{"compound": "Ca3Fe3As5P", "space_group": "No. 2", "method": "r2SCAN", "net magnetic moment μ [μ_B/atom]": 0.0}
{"compound": "TiNb3S6", "space_group": "No. 182", "method": "r2SCAN", "net magnetic moment μ [μ_B/atom]": 0.0}
{"compound": "Sc3MgPtP5", "space_group": "No. 156", "method": "r2SCAN+rVV10", "net magnetic moment μ [μ_B/atom]": 0.0}
{"compound": "orthorhombic dimanganese boride", "space_group": "No. 70", "method": "r2SCAN", "net magnetic moment μ [μ_B/atom]": 0.0}
{"compound": "YW4B", "space_group": "No. 11", "method": "r2SCAN", "remark": "the magnetic order is undecided", "net magnetic moment μ [μ_B/atom]": 0.0}
{"compound": "ordered MgSiTe2.5S0.5", "space_group": "No. 3", "method": "r2SCAN+rVV10", "net magnetic moment μ [μ_B/atom]": 0.0}
{"compound": "WFeSi2", "space_group": "No. 129", "method": "r2SCAN", "net magnetic moment μ [μ_B/atom]": 0.6}
{"compound": "TiGeRuO6", "space_group": "No. 2", "method": "r2SCAN", "net magnetic moment μ [μ_B/atom]": 0.0}
{"compound": "In2B3", "space_group": "No. 202", "method": "r2SCAN", "net magnetic moment μ [μ_B/atom]": 0.0}
{"compound": "Ba3Ni3As4", "space_group": "No. 12", "method": "r2SCAN", "net magnetic moment μ [μ_B/atom]": 0.0}
{"compound": "PtSeO5", "space_group": "No. 2", "method": "r2SCAN+rVV10", "net magnetic moment μ [μ_B/atom]": 0.0}
{"compound": "V2SiO4", "space_group": "No. 70", "method": "r2SCAN+U", "net magnetic moment μ [μ_B/atom]": 0.0}